Simulation summary

| compound | symmetry | system | theory | remark | net magnetic moment μ [μ_B/atom] |
|---|---|---|---|---|---|
| (101) BaGd2PdO5 surface | P4/mbm | film 6.5 angstroms in thickness | GGA-PBEsol | - | 1.56 |
| (110) MnFe2Pt2Ni surface | P4/mmm | film 7.6 angstroms in thickness | r²SCAN | not the ground state | 1.99 |
| (110) post-perovskite calcium iridate surface | - | film 12.1 angstroms in thickness | GAM | doubtful | 0.08 |
| (110) Mn4CuAl5 surface | P4/mmm | film 3.9 angstroms in thickness | GGA-PBEsol | - | 1.01 |
| SrIrCuO5 | C2/c | - | GGA-PBEsol | - | 0.03 |
| Mn2Pd3Cu | P4/mmm | - | GGA-PBEsol | not the ground state | 1.47 |
| CoCuAl | P21/m | (100) surface, 15.4 Å film | HSE | - | 0.60 |
| (110) LaTa2Fe3 surface | P4/mmm | film 8.6 angstroms in thickness | GGA-PBEsol | - | 0.30 |